Compound  Case  Functional  Remark  Nearest-neighbor distance from adsorbate Mo to surface Mo [angstrom]  Smallest bond length between C of the adsorbate and Mo of the surface [angstrom]  Smallest bond length between O of the adsorbate and Mo of the surface [angstrom]  Smallest bond length between N of the adsorbate and Mo of the surface [angstrom]  Maximum Mo-C bond length within the adsorbate [angstrom]  C–C bond length in the adsorbate [angstrom]
MoCp(CO)2(NO) adsorbed on Mo(110) precovered with 11.4 H per nm²  1.75 nm² surface supercell  rev-vdW-DF2  an adsorbed state may be short-lived  2.79  2.22  2.09  2.10  2.35  1.43